First-principles data

## In$_4$Sb$_2$S$_9$ (P2$_1$/m)
DFT (r2SCAN) results
mean atomic volume: 25.6 Å3/atom

## TlNbO$_4$ (P2/c)
hybrid DFT (HSE06) results
theoretical minimum direct band gap: 3.68 eV
theoretical E$_{gap}$ with SO coupling: 3.56 eV

## Cu$_5$Ge (R32)
DFT (r2SCAN) results
width of the photon-energy range with indefinite permittivity: 0.00 eV
CIELAB chroma C*$_{ab}$: 5
L*: 85
CIELAB a*: 3
color coordinate b*: 4
minimum principal-axis plasma energy ħω_p,min: 6.34 eV

## Co$_5$Al$_3$ (Cmmm)
DFT (r2SCAN) results
incompressibility: 190 GPa

## Mn$_6$Fe$_7$ (R$\bar{3}$m)
r2SCAN+DMFT at 600 K with a fixed double counting, paramagnetic, with an assumed rate for phonons results
dc resistivity ρ at T = 600 K (DMFT): 112 μΩ-cm
Seebeck coefficient S of the paramagnetic phase at T = 600 K from DMFT: -6 uV/K

## chalcopyrite AgAlS$_2$ (I$\bar{4}$2d), temperature: 600, bands: hse06, carriers: holes, doping: 19
strained cells' stresses (r2SCAN) results
longitudinal modulus M passed to AMSET: 98 GPa

## Sr2Pd3As3 (Immm)
linear response in r2SCAN results
dimensionless e-ph coupling constant: 0.44

## beta-LuBO$_3$
DFT (r2SCAN) results
shear elastic modulus: 70 GPa
Young modulus: 184 GPa

## TiTaO$_4$ (I4$_1$md)
r2SCAN+U results
theoretical band gap: 1.26 eV

## Ba$_7$LaRh$_3$ (Cm)
vdW-DF-cx results
magnetic moment: 0.00 μB/atom

## zircon (ZrSiO$_4$)
DFT (r2SCAN) results
formation energy from the elements: -3.42 eV/atom
observed: formation enthalpy -3.515 eV/atom (tetragonal, 298 K)

## La3Mg7In4 (Immm), (013) surface
r2SCAN+rVV10 results
WF: 3.12 eV